Calculated properties

- Au1 In1 Sn1 (F-43m), (110) slab, 9.3 Å thin film: DFT (LDA) density of states within about 0.2 eV of the Fermi level 0.310 states/eV per atom